Within PBEsol ΔSCF on r2SCAN+rVV10 geometries, a surface Hf atom (bonded to 6 O, and to F of the adsorbate; 1.6 Å below the adsorbate-free surface's top heavy atom; one of 2 alike) beside intact adsorbed BF3 on OH-terminated m-HfO2(-111) (terminal OH: 2.3 nm⁻², bridging OH: 2.3 nm⁻²) (coverage 0.76 per nm²) (remark: its lab check passed, but had no case like this; less sure for a transition metal in a compound) is found to have a XPS chemical shift of Hf 4f7/2 from the substrate component of 0.38 eV. Within DFT-r2SCAN, an O atom (bonded to 1 In and 2 Ga at 1.83 to 2.17 Å) in glassy InGaZnO4 (defect-free, quenched sample 7) (remark: such values missed their lab check; a learned potential made the glass) is found to have a nuclear quadrupole coupling constant C_Q of ¹⁷O of 4.76 MHz and an EFG asymmetry parameter η of 0.47.